With rev-vdW-DF2 with HSE06 band edges, we obtain for Sn on P's site in InAl3P4 [P-43m] (an ordered alloy, with the pure elements as reservoirs) (remark: not checked against measurements) a formation energy with Fermi level in mid gap of 2.76 eV and a most stable charge with Fermi level in mid gap of -1 e.

With r2SCAN with HSE06 band edges, we obtain for substitutional Cd on the Y site in YAl3N4 [Cm] (ordered compound, μ_i set to the pure elements) (remark: not checked against measurements) a formation energy with Fermi level in mid gap of 3.83 eV and a most stable charge with Fermi level in mid gap of -1 e.

Calculations on substitutional Gd on the Ce site in ceria (CeO2) [Fm-3m] (μ_i = μ_i(pure element) for every species) with r2SCAN with HSE06 band edges (remark: the guest's 4f shell is frozen; not checked against measurements) yield a formation energy with Fermi level in mid gap of 1.50 eV and a most stable charge with Fermi level in mid gap of -1 e.

Calculations on Zn on Zr's site in HfZrO4 [P21] (an ordered alloy, with the pure elements as reservoirs) with HSE06 (remark: a hybrid suits this metal reservoir poorly; not checked against measurements) yield a formation energy with Fermi level in mid gap of 7.12 eV, a most stable charge with Fermi level in mid gap of -2 e, a formation energy with Fermi level at valence band top (charge 0) of 10.06 eV and a formation energy with Fermi level at valence band top (charge -2) of 12.86 eV.

With HSE06, we obtain for interstitial K in clausthalite (PbSe) (μ_i = μ_i(pure element) for every species) (remark: a lower state may be missing; the guest may have taken a host atom's site; not checked against measurements) a formation energy with Fermi level in mid gap of 0.78 eV, a most stable charge with Fermi level in mid gap of 1 e and a formation energy with Fermi level at valence band top (charge +1) of 0.42 eV.

With rev-vdW-DF2 with HSE06 band edges, we obtain for Gd on In's site in In3AlAs4 [P-43m] (an ordered alloy, with the pure elements as reservoirs) (remark: the guest's 4f shell is frozen; not checked against measurements) a formation energy with Fermi level in mid gap of -0.83 eV and a most stable charge with Fermi level in mid gap of 0.00 e.

With HSE06, we obtain for substitutional Si on the S site in ordered GeSe0.75S0.25 [P-1] (ordered compound, μ_i set to the pure elements) (remark: not checked against measurements) a formation energy with Fermi level in mid gap of 2.36 eV, a most stable charge with Fermi level in mid gap of -2 e, a formation energy with Fermi level at valence band top (charge +2) of 2.07 eV, a formation energy with Fermi level at valence band top (charge 0) of 2.61 eV and a formation energy with Fermi level at valence band top (charge -2) of 3.82 eV.

Calculations on substitutional B on the Ge site in ordered GeSe0.25S0.75 [P-1] (chemically ordered alloy, 2i position bonded to 2 sulfur and 1 selenium atoms at 2.47 Å on average, referenced to the pure elemental phases) with r2SCAN+rVV10 with HSE06 band edges (remark: a lower state may be missing; not checked against measurements) yield a formation energy with Fermi level in mid gap of 1.08 eV and a most stable charge with Fermi level in mid gap of 1 e.

With rev-vdW-DF2 with HSE06 band edges, we obtain for substitutional Si on the Al site in luzonite-type Ga0.75Al0.25As (ordered compound, μ_i set to the pure elements) (remark: not checked against measurements) a formation energy with Fermi level in mid gap of 1.19 eV and a most stable charge with Fermi level in mid gap of 1 e.

Calculations on interstitial K in YAG (Y3Al5O12) (μ_i = μ_i(pure element) for every species) with HSE06 (remark: a lower state may be missing; not checked against measurements) yield a formation energy with Fermi level in mid gap of 5.54 eV, a most stable charge with Fermi level in mid gap of 1 e and a formation energy with Fermi level at valence band top (charge +1) of 2.40 eV.

Calculations on interstitial B in GaP (μ_i = μ_i(pure element) for every species) with rev-vdW-DF2 with HSE06 band edges (remark: a lower state may be missing; not checked against measurements) yield a formation energy with Fermi level in mid gap of 3.98 eV and a most stable charge with Fermi level in mid gap of 1 e.

Calculations on Ba on Cd's site in zinc-blende CdS [F-43m] (with the pure elements as reservoirs) with r2SCAN with HSE06 band edges (remark: not converged with the cell's size; not checked against measurements) yield a formation energy with Fermi level in mid gap of -2.00 eV and a most stable charge with Fermi level in mid gap of 0.00 e.

Calculations on substitutional Er on the Bi site in Aurivillius-phase SrBi2Ta2O9 [Cmc2_1] (μ_i = μ_i(pure element) for every species) with r2SCAN with HSE06 band edges (remark: the guest's 4f shell is frozen; not checked against measurements) yield a formation energy with Fermi level in mid gap of -5.76 eV and a most stable charge with Fermi level in mid gap of 0.00 e.

Calculations on substitutional P on the Sb site in BiSbTe3 [P2/m] (ordered compound, μ_i set to the pure elements) with r2SCAN+rVV10 with HSE06 band edges (remark: an unsure finite-size correction; not checked against measurements) yield a formation energy with Fermi level in mid gap of 1.00 eV and a most stable charge with Fermi level in mid gap of 0.00 e.

With r2SCAN with HSE06 band edges, we obtain for substitutional Be on the Ga site in alpha-Ga2O3 (μ_i = μ_i(pure element) for every species) (remark: not checked against measurements) a formation energy with Fermi level in mid gap of 0.47 eV and a most stable charge with Fermi level in mid gap of -1 e.

With rev-vdW-DF2 with HSE06 band edges, we obtain for substitutional P on the Al site in ordered Ga0.5Al0.5Sb [P-4m2] (ordered compound, μ_i set to the pure elements) (remark: not checked against measurements) a formation energy with Fermi level in mid gap of 1.91 eV and a most stable charge with Fermi level in mid gap of 1 e.